Computed values

crystal; space group; method; remark; formation energy per atom [eV atom⁻¹]
CaGeTe2; P4/mmm; vdW-DF3-opt2; -; -0.9
ScHfTi2O4; P2/m; MS0; -; -2.5
KAuICl; R3m; r²SCAN; -; -1.1
Ag₄SrAs₂; R-3m; HSE06; -; -0.4
Mg2YN; R-3m; PET-OMat-S (machine-learned potential); -; -0.3
Ca2SnTe2Se; C2/m; PBEsol; doubtful: it relaxed to a cell whose proportions differ from the given one's by over 8%; -1.2
Ba₂LaLuPd₄P₄; C2/m; MACE-MPA-0 (machine-learned potential); -; -1.1
BiSb₃In₄O₁₂; Pm; r²SCAN; -; -1.5